PBEsol on rescaled r²SCAN geometries run on WC [P-6m2], freestanding 1.77 nm (10-10) film, thickness: 14 atomic layers, surfaces: nonequivalent, top termination: C (remark: functionals differ widely on its moments) finished: max. site magnetic moment = 0.00 μB
RPBE on rescaled r²SCAN geometries run on Rh [Fm-3m], freestanding 3.08 nm (111) film, 14-atomic-layer-thick film (remark: functionals differ widely on its moments) finished: max. site magnetic moment = 0.00 μB
DFT-r2SCAN run on IrSi [Pnma], freestanding [001]-oriented nanowire, 0.59 nm in diameter,, wire stoichiometry Ir6Si6, 12 atoms in the 1D unit cell (remark: partly reconstructed from the ideal cut; magnetic here, unlike the bulk, perhaps spuriously; its moments gain little, and may vanish with more k-points) finished: max. site magnetic moment = 0.36 μB, minimum local magnetic moment (negative if antiparallel to the largest) = -0.03 μB, signed sum of atomic magnetic moments in the 12-atom cell = 0.74 μB
DFT-r2SCAN run on RuAl [Pm-3m], free-standing 1.05 nm thick (110) film, 5 atomic layers, with 7.9 Cl atoms/nm² adsorbed in an ordered layer on the top face (remark: magnetic here, unlike the bulk, perhaps spuriously; functionals differ widely on its moments) finished: max. site magnetic moment = 0.48 μB, minimum local magnetic moment (negative if antiparallel to the largest) = -0.02 μB, signed sum of atomic magnetic moments in the 11-atom cell = 0.93 μB
RPBE on rescaled r²SCAN geometries run on Cu [Fm-3m], free-standing 0.62 nm thick (111) film, 3 atomic layers, with 9 Cl atoms/nm² adsorbed in an ordered layer on the top face finished: max. site magnetic moment = 0.00 μB
RPBE on rescaled r²SCAN geometries run on Al3Sc [Pm-3m], free-standing 0.43 nm thick (110) film, 3 atomic layers, both faces Al-terminated (remark: functionals differ widely on its moments) finished: max. site magnetic moment = 0.08 μB, minimum local magnetic moment (negative if antiparallel to the largest) = 0.00 μB, signed sum of atomic magnetic moments in the 6-atom cell = 0.08 μB
PBEsol on rescaled r²SCAN geometries run on RhAl [Pm-3m], freestanding 1.94 nm (100) film, 13 atomic planes, top and bottom surfaces terminated by aluminum finished: max. site magnetic moment = 0.12 μB, minimum local magnetic moment (negative if antiparallel to the largest) = 0.00 μB, signed sum of atomic magnetic moments in the 13-atom cell = 0.42 μB
r²SCAN on rescaled PBEsol geometries run on Co [P6_3/mmc], freestanding [10-10]-oriented nanowire, 0.86 nm in diameter,, 24-atom repeat unit (remark: a lower magnetic state may have been missed) finished: max. site magnetic moment = 2.08 μB, minimum local magnetic moment (negative if antiparallel to the largest) = 1.86 μB, signed sum of atomic magnetic moments in the 24-atom cell = 46.80 μB
PBEsol on rescaled r²SCAN geometries run on TaP [I4_1md], freestanding 1.16 nm (100) film, 7-atomic-layer-thick film finished: max. site magnetic moment = 0.13 μB, minimum local magnetic moment (negative if antiparallel to the largest) = -0.01 μB, signed sum of atomic magnetic moments in the 28-atom cell = 0.32 μB
PBEsol on rescaled r²SCAN geometries run on W [Im-3m], freestanding 0.48 nm (100) film, 3-atomic-layer-thick film (remark: functionals differ widely on its moments) finished: max. site magnetic moment = 0.09 μB, minimum local magnetic moment (negative if antiparallel to the largest) = -0.01 μB, signed sum of atomic magnetic moments in the 3-atom cell = 0.17 μB
DFT-r2SCAN run on Ru [P63/mmc], free-standing 0.7 nm thick (10-10) film, 6 atomic layers, both faces Ru-terminated and cut 0.78 Å above the next layer, with 8.7 F atoms/nm² adsorbed in an ordered layer on the top face (remark: magnetic here, unlike the bulk, perhaps spuriously; functionals differ widely on its moments) finished: max. site magnetic moment = 0.44 μB, minimum local magnetic moment (negative if antiparallel to the largest) = -0.05 μB, signed sum of atomic magnetic moments in the 7-atom cell = 0.55 μB
RPBE on rescaled r²SCAN geometries run on CoSi [P213], free-standing 1.27 nm thick (111) film, 20 atomic layers, unlike faces with the top one Co-terminated and cut 0.71 Å above the next Si layer (remark: functionals differ widely on its moments) finished: max. site magnetic moment = 0.56 μB, minimum local magnetic moment (negative if antiparallel to the largest) = -0.11 μB, signed sum of atomic magnetic moments in the 40-atom cell = 4.63 μB